{"compound": "In4GaTe5", "space_group": "C2/m", "system": "(100) surface, 6.2 Å film", "method": "GGA-PBEsol", "work function [eV]": 4.16}
{"compound": "Y₂Sc₂InGa₂N₇", "space_group": "No. 44", "method": "GGA-PBE", "remark": "doubtful: it includes the strain energy of another functional's geometry", "energy of mixing from Y2Sc2In3N7 and Y2Sc2Ga3N7 in the Imm2 structure [meV/atom]": 2.701}
{"compound": "NaSn₂As₂", "space_group": "No. 166", "system": "Pb-for-As substitution, substituted fraction x = 1/14", "method": "GGA-PBE", "density of states within about 0.4 eV of the Fermi level [states/eV per atom]": 0.269}
{"compound": "Sn2SSe2Te", "space_group": "Pm", "method": "rev-vdW-DF2", "density of states within about 0.2 eV of the Fermi level [states/eV per atom]": 0.163}
{"compound": "ZnSiN₂", "space_group": "No. 156", "system": "(112̄0) surface plane, 7.7 Å thick film", "method": "GGA-PBE", "mean distance to the nearest neighbour [Å]": 1.779, "distance between the film's outermost nuclei [Å]": 6.749, "shortest distance between two atoms [Å]": 1.647}
{"compound": "ferroelectric LiNbO₃", "expt.": "bulk modulus 117.38 GPa (trigonal, single crystal, 298 K, Hill average of single-crystal constants, adiabatic, ultrasonic pulse)", "method": "GGA-PBEsol", "bulk modulus [GPa]": 114}
{"compound": "δ′-NbN", "space_group": "P63/mmc", "system": "(10-10) surface, 10.2 Å film", "expt.": "NbN (phase not stated): work function 3.92 eV", "method": "GGA-PBEsol", "work function [eV]": 3.76}
{"compound": "Ti₂PtNiSi₂", "space_group": "No. 11", "system": "(010) surface plane, 5.6 Å thick film", "method": "GGA-PBEsol", "mean distance to the nearest neighbour [Å]": 2.378, "distance between the film's outermost nuclei [Å]": 4.009, "shortest distance between two atoms [Å]": 2.164}